zinc blende gallium arsenide, Ga_As–N_As pair, lowest-energy configuration for each charge state
functional: DD-r2SCAN
remark: the spin is unsure
minimum principal component of the elastic dipole tensor for q = 0 (positive = expansive): -13.5 eV
middle principal value of the elastic dipole tensor P_ij at q = 0 (positive = expands the crystal): -12.5 eV
elastic dipole tensor, max. principal value (q = 0, > 0 for expansion): -8.5 eV

TiN(100) slab, bare before N was replaced by 2 O at 8.4 per nm², recoil ejection of O from the surface, 0.71 nm² slab at 0 K, O launched at 11.51 eV along the outward normal from 0.21 Å below the top atom, 3 bonds to substrate Ti, single run
functional: r2SCAN molecular dynamics
E_⊥(O) at t = 48.95 fs: 1.43 eV
E_⊥(O) at t = 63.02 fs: 1.10 eV

cluster of 5 cobalt atoms on a bare (10-10)-oriented wurtzite ZnO substrate, most stable configuration found, no reaction with the surface
functional: rev-vdW-DF2
remark: the same calculation in r2SCAN+rVV10 missed its lab check; rests on an intact structure that is metastable against reacting with the surface
island binding energy per atom with respect to well-separated adatoms (> 0 if bound): 0.92 eV
energy required to detach a single atom from the cluster onto the bare surface as an isolated adatom: 1.44 eV
formation energy per metal atom (reference: bulk metal): 1.67 eV
per-atom atomization energy of the supported cluster, to free atoms and the bare surface: 3.50 eV
dissociation energy into adsorbed 3-atom and 2-atom clusters: 1.32 eV

single Hf atom adsorbed at the B step edge (triangular microfacet) of Pt(111)
functional: transition-state theory on RPBE with PBEsol's prefactor
remark: the same calculation in r2SCAN+rVV10 missed its lab check on barriers; a lower route may have been missed; the adatom is metastable, as it's lower once it enters or rearranges the surface; the program warned about an electronic state; the prefactor is assumed, and may be tenfold off; only a scale, as the barrier is under 3 kT
per-path rate constant for interlayer exchange down the step at 25 °C: 2.2e+11 s⁻¹
per-path rate constant for interlayer exchange down the step at 100 °C: 3.4e+11 s⁻¹
per-path rate constant for interlayer exchange down the step at 250 °C: 5.9e+11 s⁻¹
per-path rate constant for interlayer exchange down the step at 400 °C: 7.9e+11 s⁻¹

thermal ALD of TaN on N-terminated ε-TaN(10-11) from Ta(CH3)3Cl2, then H2, then NH3, doses: 10 Pa for 2 s then 100 Pa for 10 s then 100 Pa for 10 s, with 5 s purges
functional: a mean-field microkinetic model on RPBE//rev-vdW-DF2 (worse than guessing on published processes)
remark: this model missed its lab check; the model lacks some of a nitride's states, so a lack of growth may be false; growth from the precursor alone may be false; the model has no sink for the precursor's carbon, so any that stays limits growth; no growth of TaN; that may be false, as this functional puts deposition too far uphill; the amount may depend on the film's assumed reach
net N GPC at 400 °C: 0.20 atoms/nm²
net Ta GPC at 400 °C: 0.12 atoms/nm²

4H-silicon carbide (P63mc), As_Si–P_Si pair, 4H polytype, charge 0, on the Si site with 4 C at 1.88 to 1.89 Å and the Si site with 4 C at 1.89 to 1.90 Å, atom: P with 4 C at 1.67 to 1.94 Å, part of the defect
functional: r2SCAN
ground-state q_Bader(P): 2.31 e

reaction Ir(hfac)(CO)2(g) + 5/2 O2(g) → Ir(s) + 5/2 CF2O(g) + 2 CO2(g) + 5/2 CO(g) + HF(g), hfac: hexafluoroacetylacetonate
functional: rev-vdW-DF2
remark: this method missed its lab check, putting depositions too far uphill
electronic energy change of the reaction, ΔE: -8.55 eV
ΔG at 200 °C with each gas at 1 bar: -12.12 eV
ΔG at 300 °C with each gas at 1 bar: -12.81 eV
ΔG at 400 °C with each gas at 1 bar: -13.50 eV

osmium monosilicide (Pm-3m), self-supporting film (orientation (111), thickness 1.78 nm), 21 atomic layers, Si-terminated on both sides, T = 300 K, transport along [1-21]
functional: r2SCAN
remark: not checked against measurements
ballistic conductance per unit width: 10.7 G₀/nm
G_ballistic/A: 0.463 ×10¹⁵ S/m²
ballistic G/A as a fraction of the bulk value: 1.00
conductivity relative to bulk at the same constant relaxation time: 0.752

solid Zr(C16H25NSi)(NMe2)2 (C16H25NSi has SMILES CC(C)(C)[N-][Si](C)(C)[c-]1cc2c(c1)C1CCC2C1), molecular crystal, space group Pbca, 8 formula units per primitive cell, an ordered model of a disordered crystal
functional: rev-vdW-DF2
mean bond length ⟨d(Zr–N)⟩: 2.086 Å
mean bond length ⟨d(Zr–C)⟩: 2.553 Å
minimum intermolecular C–H distance: 2.75 Å
smallest intermolecular H–H separation: 2.25 Å
smallest intermolecular C–C separation: 3.49 Å

TiAlN2 (I41/amd), Cl trapped at a vacancy of N, Cl next to 3 Al and 3 Ti and 2 N, including the vacancy's formation, Cl taken from Cl2 gas, removed N referred to the pure element
functional: PBEsol on rescaled r2SCAN geometries
remark: not checked against measurements
dissolution energy neglecting zero-point vibrations: 4.81 eV
ZPE-corrected solution energy (ZPE from r2SCAN): 4.86 eV

bare Co(0001), surface Co atom (bonded to 9 Co, and to W of the adsorbate; level with the adsorbate-free surface's top heavy atom; one of 2 alike) beside the adsorbed product of the step W(CO)5* → W(CO)4* + CO* (earlier: W(CO)6 dissociates at its bond to CO), coverage 1.19 per nm²
functional: PBEsol ΔSCF on r2SCAN+rVV10 geometries
remark: its lab check passed, but had no case like this; the product may have lower forms; about the mean of a spin-split line
Co 2p3/2 relative binding energy (substrate line set to zero): -0.06 eV

V_N near the h-BN/1L-WSe2 interface, 5.1 Å into the h-BN from interface 1, at a site bonded to 3 B
functional: TASK
remark: one site in one model; shallow levels aren't counted; includes a wider rearrangement of the stack
q (stable for all E_F in the 1L-WSe2 gap): 1 e

α-cristobalite-type SiO2(101) with a surface OCH3 concentration of 4.9 × 10¹⁸ m⁻², N atom (in C2H6N; bonded to 2 C, and to C of the surface) of reacted SiMe3(NMe2) (split into C3H9Si (on O) and C3H9N (with CH3 from the slab, with no bond to the surface)), adsorbate coverage of 0.61 per nm²
functional: PBEsol ΔSCF on r2SCAN+rVV10 geometries
remark: its lab check passed, but had no case like this; other products may be lower
E_B(N 1s) (adsorbate-free surface E_vac = 0, calibrated to one experimental line): 404.02 eV

SiC (polytype 4H, P63mc) with 7.6×10²⁰ cm⁻³ of Be impurities at 1.56% occupancy of the C sublattice, r2SCAN cell dimensions of the dopant-free crystal, periodic neutral dopants, k site 4-fold coordinated by Si, local point group 3m, spin-orbit effects excluded
functional: TASK on r2SCAN geometries
remark: not checked against measurements; another form is close in energy, and other methods may prefer it; the valence band edge is ill-defined
calculated centre of gravity of the lowest minority-spin impurity band in the gap above the valence-band edge: 0.94 eV
calculated bottom of the lowest minority-spin dopant-induced band in the gap, with respect to the VBM: 0.82 eV
calculated upper edge of the lowest minority-spin in-gap impurity band above the VBM: 1.09 eV
occupation of the lowest in-gap minority-spin impurity band: 100 %
percentage of the lowest minority-spin impurity band in the gap residing on Be: 27 %
contribution of the neighbors of Be to the lowest minority-spin impurity band in the gap: 30 %

amorphous indium zinc oxide with an atomic In:Zn ratio of 1:3, O atom (bonded to 1 In and 3 Zn; 3.86 Å from the defect) at interstitial H (charge +1; as a hydroxyl; nearest metals Zn at 2.4 Å, Zn at 2.5 Å, In at 2.6 Å, In at 2.7 Å and In at 2.7 Å)
functional: r2SCAN
remark: such values missed their lab check; a learned potential made the glass
C_Q (e²qQ/h) of ¹⁷O: 2.09 MHz
asymmetry parameter η of the electric field gradient tensor: 0.43

La interstitial in a-Cu50Ta50, relaxed from the largest voids, site-averaged
functional: RPBE on r2SCAN geometries
remark: the same calculation in r2SCAN missed its lab check; a learned potential made the glass; other atoms move most in some hops; single hops understate the barrier to diffusion
activation energy of the lowest-barrier elementary jump: 1.13 eV